Computed values

orthorhombic MgAgTe2 (space group Amm2) / PET-MAD-S 1.6 (machine-learned potential) / lowest ω_opt(Γ) (< 0 if imaginary): 51.78 cm-1
trigonal ZrTi2Se6 (space group P-3m1), [1-100] axis strained uniaxially by -2.4% / r2SCAN+D3(BJ) / lowest ω_opt(Γ) (< 0 if imaginary): 23.71 cm-1
orthorhombic Sr2IrO3 (space group Immm), using the Ba2IrO3 cell parameters / PBEsol / lowest ω_opt(Γ) (< 0 if imaginary): 61.42 cm-1
rhombohedral Ba2CuO2F (space group R-3m), (0001)-plane biaxial strain: +1% / PBEsol / lowest ω_opt(Γ) (< 0 if imaginary): 46.68 cm-1 / mean clamped-ion dielectric constant: 3.742 / polarization-averaged long-wavelength refractive index: 1.935 / signed birefringence (nε − nω): -0.131
rhombohedral NbCr2C2 (space group R-3m), [1-100] axis strained by +1.5%, remaining dimensions unchanged / PBEsol / lowest ω_opt(Γ) (< 0 if imaginary): 143.0 cm-1
Cu2CdSnTe4 (space group I-42m), -1.6% uniaxial strain along [001] / MACE-MPA-0 (machine-learned potential) / lowest ω_opt(Γ) (< 0 if imaginary): 43.65 cm-1
monoclinic KRbCu2ZrTe4 (space group P2) / HSE06 / lowest ω_opt(Γ) (< 0 if imaginary): 53.91 cm-1
tetragonal Cu2MnSiSe4 (space group I-42m), (001)-plane biaxial strain: +1.6% / r²SCAN / lowest ω_opt(Γ) (< 0 if imaginary): 56.66 cm-1
tetragonal Ca4Zn (space group I4/mmm) / HSE06 / lowest ω_opt(Γ) (< 0 if imaginary): 69.97 cm-1
orthorhombic W3S8O (space group Cmmm), pressure: 2 GPa / GFN1-xTB (tight binding) / lowest ω_opt(Γ) (< 0 if imaginary): -504.9 cm-1
rhombohedral V3Mo3Au2 (space group R32), using the V3Mo3Ni2 cell parameters / PET-OMat-S (machine-learned potential) / lowest ω_opt(Γ) (< 0 if imaginary): 97.58 cm-1
tetragonal ScPt2Zn (space group P4/mmm) / HSE06 / lowest ω_opt(Γ) (< 0 if imaginary): 101.8 cm-1